DFT results

- clean Cu(111), reaction [CH3O3S]* + Ru(EtCp)2 → EtCp* + [CH3O3S]Ru(EtCp) (Ru(EtCp)2 = bis(ethylcyclopentadienyl)ruthenium) at a full inhibitor layer of methanesulfonic acid (bound by MeSO3H → CH3SO3* + ½ H2; 5.4 per nm²), surface cell area 1.48 nm²: r²SCAN+rVV10 (remark: not checked against measurements; a higher saddle may lie on the way; a surface atom is drawn up, over an unknown barrier; an inhibitor lifts off the surface, over an unknown barrier; from a constrained structure, not a true saddle; the reference layer relaxed to a lower form; the true top may be higher) TS energy relative to separated reactants 3.54 eV, reaction barrier from the adsorbed state 4.20 eV
- W (space group Im3̄m), Fᵢ diffusion, p(HF) = p(H₂) = 1 bar, assuming a dilute solution and no compound formation: r²SCAN+rVV10 + harmonic transition-state theory on rescaled r²SCAN geometries and vibrations (remark: not checked against measurements) common logarithm of the permeability coefficient in atoms per metre per second at 100 °C -63.1, common logarithm of the permeability coefficient in atoms per metre per second at 400 °C -27.2, common logarithm of the permeability coefficient in atoms per metre per second at 800 °C -10.5
- SiF adlayer on the Si-terminated ZrSi₂(021) surface (c < a < b), supercell area of 0.92 nm²: rev-vdW-DF2 (remark: not checked against measurements; the surface itself rearranges) coverage-dependent average formation energy per adsorbate, θ = 12.0 nm⁻², relative to HF, SiH₄ and H₂ in the gas phase -1.19 eV
- adsorbed CO₂ on Si-terminated NbSi₂(101̄2): detailed balance with unit sticking on optB88-vdW//rev-vdW-DF2 (remark: the same calculation in rev-vdW-DF2 missed its lab check on binding energies; the surface itself rearranges; some starts fell apart, so it may be short-lived) log10 of the desorption rate constant in s⁻¹ at 200 °C 9.1, log10 of the desorption rate constant in s⁻¹ at 300 °C 10.3, log10 of the desorption rate constant in s⁻¹ at 400 °C 11.1
- the aqueous cleavage of the Si-N bond of Si(NH2)3-NHSiH3 (a cluster model of silicon nitride) by OH⁻, 3 further explicit waters, etchant at 1 mol/L, an alternative to the lowest path found, associative path: LC-ωPBE-D3(BJ)/SMD//B3LYP-D4 (remark: this method missed its lab check; ωB97M-V's Si-N barriers are far below those from measured etch rates) effective activation Gibbs energy at 25 °C (maximum rise above the lowest preceding minimum, reactants included) 69.7 kJ mol⁻¹
- Al₃Y₂Si₂ (space group C2/m), r²SCAN geometry, b < c < a setting: LAK + Boltzmann transport with a constant mean free path (remark: the same calculation in r2SCAN missed its lab check) n_H(295 K) from the magnitude of the mean Hall coefficient 1.25 ×10²² cm⁻³, carrier Hall mobility normalised to a mean free path of 1 nm at 295 K 2.53 cm²/(V s)
- dissociative ionization of gaseous GaCl by electron impact to form Ga⁺ + Cl + 2 e⁻: B2GP-PLYP-D3(BJ)//ωB97X-D3(BJ) (remark: not checked against measurements) thermochemical onset at 0 K 10.69 eV
- PF₃_ads → PF₂_ads + F_ads on silicon-terminated tetragonal MoSi₂(112): RPBE//rev-vdW-DF2 saddle-point energy with respect to the gaseous reactant 0.33 eV
- CC(O)CO adsorbed on Mo(111): rev-vdW-DF2 net Bader charge of the adsorbate -2.55 e, ΔWF on adsorption, 1.2 nm² per adsorbate 0.20 eV, highest adsorbate normal-mode frequency (harmonic approximation) 1262 cm⁻¹
- HfSiO₄ (space group I4₁/amd), Hf vacancy (V_{Hf}), charge +2, spin 1, about C2 symmetry, nucleus: O with 1 Si at 1.70 Å and 1 Hf at 2.34 Å, with the most spin, mean of 2 alike: PBEsol on HSE06 geometries (remark: the state is in doubt) isotropic ¹⁷O hyperfine constant A_iso -10.1 MHz, ¹⁷O axial hyperfine parameter b with A∥ = a + 2b -47.2 MHz, eQV_zz/h at the ¹⁷O nucleus -9.40 MHz, net spin within the atom's Voronoi cell 0.647 electrons
- gas-phase reaction CCl2 → CCl + Cl: a collision-limit estimate on ωB97M-V//PBE0-D3(BJ) (remark: not checked against measurements) log10 of an upper bound on the high-pressure rate constant in s⁻¹ at 200 °C -19.8, log10 of an upper bound on the high-pressure rate constant in s⁻¹ at 300 °C -13.5, log10 of an upper bound on the high-pressure rate constant in s⁻¹ at 400 °C -9.0
- TiAl₃ (space group I4/mmm), interstitial O (Oᵢ), D0_22 structure: LAK + defect scattering theory (remark: not checked against measurements) orientationally averaged specific residual resistivity (dilute limit) 20.9 μΩ cm per at.%
- reaction TiCl* + H* → Ti* + HCl* on Si-terminated TiSi(210) (axes b < c < a): r²SCAN+rVV10//rev-vdW-DF2 (remark: the same calculation in rev-vdW-DF2 missed its lab check; no saddle was found on the path) barrier along the proposed path, relative to the separately adsorbed reactants 2.61 eV
- HfZrO4 (space group Pc), Ge on Hf's site, polar orthorhombic phase, Hf and Zr in alternate (001) planes, charge -1, spin 1/2, about C1 symmetry, nucleus: O with 1 Ge at 1.85 Å and 2 Zr at 2.06 to 2.21 Å, 1.85 Å from the atom with the most spin: hybrid DFT (HSE06) (remark: this charge is never the stable one) isotropic ¹⁷O hyperfine constant A_iso -25.4 MHz, ¹⁷O axial hyperfine parameter b with A∥ = a + 2b -7.51 MHz, eQV_zz/h at the ¹⁷O nucleus -4.31 MHz, electric field gradient asymmetry parameter 0.62, net spin within the atom's Voronoi cell 0.044 electrons, s-orbital spin population in the atom's PAW sphere 0.003 electrons
- CH₂CCH₂ adsorbed on Ni-terminated δ-Ni₂Si(100) (axes b < a < c): detailed balance with unit sticking on rev-vdW-DF2 (remark: this method missed its lab check on binding energies) log10 of the desorption rate constant in s⁻¹ at 200 °C -0.7, log10 of the desorption rate constant in s⁻¹ at 300 °C 2.4, log10 of the desorption rate constant in s⁻¹ at 400 °C 4.6
- tetragonal P42/nmc Hf₀.₅Zr₀.₅O₂ with Ce substituting 6.25% of the cations, epitaxially strained to the (001) plane of the polar phase at 0% biaxial strain, in its own lowest-energy orientation, single Hf₁₅Zr₁₅Ce₂O₆₄ SQS: r²SCAN+rVV10 effective number of nearest neighbors of Ce 7.5, average bond length l_av of Ce 2.292 Å, effective number of nearest neighbors of Hf 6.3, average bond length l_av of Hf 2.134 Å, effective number of nearest neighbors of Zr 6.5, average bond length l_av of Zr 2.150 Å